DFT results

Q: What does PBEsol give for KHoTi2O6 (Pmc2_1)?
A: The formation energy is -3.13 eV/atom.

Q: What does HSE06 give for Cs2Ag3Br7 (Pm)?
A: The computed least direct gap is 2.01 eV.

Task: estimate the r2SCAN+rVV10 result for ordered Cs0.5Li0.5Cl (P4/nmm).
Answer: density 3.16 g/cm³, energy above competing phases 3 meV/atom and cohesive energy 3.49 eV/atom

Task: estimate the r2SCAN with spin-orbit coupling result for HgCd2PoSe2 (Imm2).
Answer: band gap by r2SCAN with spin-orbit coupling 0.11 eV and topological band gap by r2SCAN 0.11 eV

Task: estimate the r2SCAN result for TlP2N3F2 (Fdd2) (temperature: 300).
Answer: lattice thermal conductivity in its best direction at 300 K by the Boltzmann equation in r2SCAN 2.67 W/(m K), mean lattice thermal conductivity with one isotope of each element at 300 K by the Boltzmann equation in r2SCAN 2.41 W/(m K), share of the heat-carrying phonons' scattering that is by four-phonon collisions at 300 K by the Boltzmann equation in r2SCAN 15 % and free path beyond which half of the heat is carried at 300 K by the Boltzmann equation in r2SCAN 5.1 nm

Q: What does r2SCAN+rVV10 give for BiSBr (Pnma)?
A: The lowest optical vibration is 25 cm⁻¹ and the highest vibration at Γ, with the longitudinal shift is 291 cm⁻¹.

Q: What does PET-OMAD give for SrPdAg (Imm2)?
A: The rise of pressure for each kelvin at fixed volume and 300 K by a learned potential is 3.62 MPa/K.

Q: What does r2SCAN+rVV10 give for Li3TlHgTe3 (Pmm2)?
A: The density is 6.11 g/cm³, the energy above competing phases is 56 meV/atom and the cohesive energy is 2.65 eV/atom.

Task: estimate the isotropic Eliashberg theory in r2SCAN result for CaC2-type YC2.
Answer: superconducting temperature by isotropic Eliashberg theory in r2SCAN 3.1 K
When YC2 (I4/mmm) is measured, the superconducting temperature is 3.88 K (CaC2 type (C11a), body-centred tetragonal, polycrystal, arc-melted, magnetic susceptibility).

Q: What does r2SCAN give for CsBiPtO3 (C2/m)?
A: The volume is 24.5 Å³/atom.

Task: estimate the r2SCAN+rVV10 result for Sr3Sc2O5I2 (Cmcm).
Answer: net magnetic moment 0.00 μB/atom

Q: What does r2SCAN give for ordered ZnSe0.25S0.75 (P-43m)?
A: The formation energy is -0.94 eV/atom.